Computed values

According to r2SCAN+rVV10, an unsupported (001) nanosheet comprising 6 cationic layers of orthorhombic Pca21-HfO2 (polar axis along c, 1×2 supercell (52 Å²) with 2 OH⁻ adsorbed on the positive surface and 2 H⁺ on the negative, 1 Ti substituting for Hf in the negative surface's outermost cation layer) (remark: not checked against measurements) has an E_sol (from rutile TiO2, releasing m-HfO2) of -0.401 eV per Ti.

At the PBEsol on r2SCAN+rVV10 geometries level, an unsupported (001) nanosheet comprising 6 cationic layers of orthorhombic Pca21-ZrO2 (polar axis c, 1×2 cell, with 2 × (OH⁻ added on the positive face and H⁺ added on the negative face), doped with 1 Ti for Zr per 53 Å² cell, dopants in the middle layers) (remark: not checked against measurements) shows an E_sol (from rutile TiO2, releasing m-ZrO2) of 0.249 eV per Ti.

At the PBEsol on r2SCAN+rVV10 geometries level, a free-standing (-111) film of 6 cation layers cut from monoclinic (P21/c) Hf0.5Zr0.5O2 (Hf and Zr in alternate planes, bare, doped with 1 Ti for Hf per 44 Å² cell, dopants in the outermost cation layer) (remark: not checked against measurements) shows an E_sol (from rutile TiO2, releasing m-HfO2) of 0.056 eV per Ti and a Δ(E_vac,near − E_vac,far) on doping (faces near to and far from the dopants) of 0.17 eV.